First-principles data

When Na2HgF4(001) (C2/m) (film thickness 5.1 Å) is calculated with DFT (PBEsol), the electron affinity is 3.86 eV.
When a Fe_Si center in akimotoite (MgSiO3) (substituted fraction x = 1/14) is calculated with HSE06 hybrid DFT, the calculated gap between filled and empty levels is 3.440 eV, the net spin moment of the cell is 2 μB and the largest spin moment on one atom is 2.057 μB.
We ran r2SCAN meta-GGA on a Sn_In center (site 1 of 5) in Ba2AgIn7 (C222) (substituted fraction x = 1/21) and found that its lattice constant a is 6.931 Å, its lattice constant b is 6.954 Å, its lattice constant c is 12.16 Å, its mean distance from the doped site to its 4 nearest neighbours is 2.919 Å and its change in volume per atom is 0.041 %.
We ran TASK on a V_Sb (q = 0) center (8-fold site) in CaMnSb2 (P4/nmm) (calculated in a cell of 32 atoms) (remark: not the ground state) and found that its density of states within about 0.4 eV of the Fermi level is 0.332 states/eV per atom, its spin polarisation near the Fermi level is -14.71 %, its net spin moment of the cell is 38.45 μB and its largest spin moment on one atom is 4.432 μB.
When a Mn_Co center in RhCoZnSn (F-43m) (12.5% Mn doping) is calculated with r2SCAN meta-GGA (remark: doubtful), the net spin moment of the cell is 11.72 μB.
When a (100)-oriented slab of Ba2CdB2O6 (~8 Å thick) is calculated with HSE06 hybrid DFT, the calculated band gap is 4.12 eV.
When AgInSTe(010) (Cc) (film thickness 13.0 Å) is calculated with HSE06 hybrid DFT, the mean distance to the nearest neighbour is 2.548 Å, the distance between the film's outermost nuclei is 11.59 Å and the shortest distance between two atoms is 2.356 Å.
We ran DFT (PBEsol) on Zr3PtNi2Zn3(10-10) (P-62m) (film thickness 6.0 Å) and found that its density of states within about 0.2 eV of the Fermi level is 1.087 states/eV per atom.